Crystal, System, Theory, Remark, Net Ru growth per cycle (200 °C) [atoms/nm²]
thermal ALD of Ru on Ru(101̄5) using Ru(DMPD)(EtCp) followed by H₂O, "doses: 10 Pa for 2 s then 100 Pa for 10 s, with 5 s purges, dmpd: 2,4-dimethylpentadienyl", a mean-field microkinetic model on r²SCAN+rVV10//rev-vdW-DF2 (worse than guessing on published processes), "this model missed its lab check; every site acts as a step edge in the model; the precursor already loosens a ligand as it lands; the model has no sink for the precursor's carbon, so any that stays limits growth; no growth of Ru; that may be false, as this functional puts deposition too far uphill", 0.010